DFT results

An O atom (bonded to 2 In and 2 Zn; 2.82 Å from the defect) at interstitial H (charge -1; as H on metal; nearest metals Zn at 1.7 Å, Zn at 1.7 Å, Zn at 1.8 Å, In at 2.9 Å and Zn at 3.3 Å) in amorphous In-Ga-Zn oxide (In:Ga:Zn = 5:1:6) was studied in DFT-r2SCAN (remark: such values missed their lab check; a learned potential made the glass; usually not the lowest form at this charge; includes a lasting rearrangement of the glass), where its C_Q(¹⁷O) equals -0.88 MHz and its asymmetry parameter η of the electric field gradient tensor equals 0.61.
Within LAK on r²SCAN geometries, an O atom (bonded to 2 In, 1 Ga and 1 Zn at 1.94 to 2.23 Å) in amorphous indium gallium zinc oxide with an atomic ratio of In:Ga:Zn = 2:1:1 (defect-free, quenched sample 4) (remark: such values missed their lab check; a learned potential made the glass) is found to have a C_Q(¹⁷O) of 1.89 MHz.
The reaction [CH3O3S]* + Hf(NMe2)4 → NMe2* + [CH3O3S]Hf(NMe2)3* (Hf(NMe2)4 = tetrakis(dimethylamido)hafnium) at a full inhibitor layer of methanesulfonic acid (bound by MeSO3H → CH3SO3* + ½ H2; 6.1 per nm²), less one molecule per cell, on W(110) (clean surface) (1.48 nm² cell) was studied in optB88-vdW//r²SCAN+rVV10 (remark: not checked against measurements; a lower path may exist; an unconfirmed saddle), where its ΔE_TS (vs. separated reactants) equals 1.42 eV.
Heusler AlNbRu2 (r2SCAN structure) was studied in r²SCAN with spin–orbit coupling (remark: its Fermi surface is small, so slight doping could change this greatly; it has a gap, or nearly one, in some functional, so may be no metal), where its G/A (ballistic) across (001) equals 0.0315 ×10¹⁵ S/m², its G/A (ballistic) across (110) equals 0.0334 ×10¹⁵ S/m² and its G/A (ballistic) across (111) equals 0.0348 ×10¹⁵ S/m².
The etch step (*Si)GeH(OH)2 + HF(g) → *SiH + GeHF(OH)2(g) (HF breaking the last Ge-Si back bond) on Si(111) with one H bonded to every outermost Si atom (1.15 nm² cell) was studied in r²SCAN+rVV10, where its change in zero-point energy from the adsorbed state to the transition state equals -0.15 eV, its zero-point contribution to the energy of the transition state above the separated reactants equals -0.05 eV, its zero-point correction to the adsorption energy before reaction equals 0.1 eV and its ZPE correction to the reaction energy (separated reactants → separated products) equals 0.00 eV.
Within transition-state theory on r²SCAN+rVV10, the reaction O-H* + WF6 → O-WF5* + HF on amorphous HfO2 surface bearing 6.7 OH groups per nm² (1.19 nm² cell, gas at 10 Pa) (remark: this method missed its lab check on sticking probabilities; a higher saddle may lie on the way; a lower path may exist; includes a rearrangement of the surface; one patch of a glass that a learned potential made) is found to have a log10 of the net turnover frequency in s⁻¹ at 150 °C, neglecting competing reactions of -0.6, a log10 of the net turnover frequency in s⁻¹ at 250 °C, neglecting competing reactions of 2.0, a log10 of the net turnover frequency in s⁻¹ at 350 °C, neglecting competing reactions of 3.6 and a log10 of the net turnover frequency in s⁻¹ at 450 °C, neglecting competing reactions of 4.0.
Within DFT-HSE06, interstitial Ru in CaF2 (space group Fm-3m) (remark: a lower state may be missing; this method missed its lab check on levels) is found to have an E_ZPL (electron capture, initial charge +2) of 5.25 eV, an E_rel (e⁻ capture at q = +2) of 2.34 eV, a mean phonon energy E_ph for capture of an electron by the +2 charge state of 54 meV, a lower-bound Huang-Rhys factor for capture of an electron by the defect with charge +2 of 43.0, a configuration-coordinate crossing-point barrier for electron capture by the +2 charge state of 0.90 eV and a peak emission energy E_em for electron capture at charge +2 (if radiative) of 2.91 eV.
Within DFT (LDA), ZrO2, tetragonal, S.G. P42/nmc, 6.25% of cation sites occupied by Ge (clamped to the polar phase's (001) plane at +2% biaxial strain, in its own lowest orientation, one quasi-random Zr30Ge2O64 cell) (remark: not checked against measurements; the tetragonal cell is distorted, and is tetragonal only on average) is found to have a shortest pseudocubic lattice parameter of 4.992 angstrom, a length of the middle pseudocubic axis of 5.098 angstrom and a longest cell edge in the pseudocubic setting of 5.333 angstrom.
Within ωB97M-V//r²SCAN+rVV10, the ligand transfer O* + Hacac → O-H* + acac*, which hands acac to a top Ti atom (originally bonded to 5 O) on bare anatase TiO2(101) (1.55 nm² cell) (remark: not checked against measurements) is found to have an E_ads before reaction (negative = bound) of -1.36 eV and a product energy with respect to the separated reactants of -1.55 eV.
the gas-phase dissociation RhCp(PMe3)⁻ → Rh(PMe3)⁻ + Cp was studied in ωB97M-V//ωB97X-D3(BJ) (remark: not checked against measurements), where its E_diss at 0 K equals 3.62 eV.
Within RPBE//rev-vdW-DF2, the reaction Ir(C2H4)2* → Ir(C2H4)* + C2H4* on Al/Ir-terminated IrAl(110) (remark: this method puts whole depositions too far uphill) is found to have a surface reaction energy ΔE, each adsorbate in its own cell of -0.27 eV.
NH2 on Ir(111) with 9.7 preadsorbed F atoms per nm² (1.03 nm² cell) was studied in rev-vdW-DF2, where its adsorbate net charge from Bader charge analysis equals -0.07 e, its work function change upon adsorption, ΔΦ equals -0.48 eV and its highest adsorbate normal-mode frequency (harmonic approximation) equals 3390 cm^-1.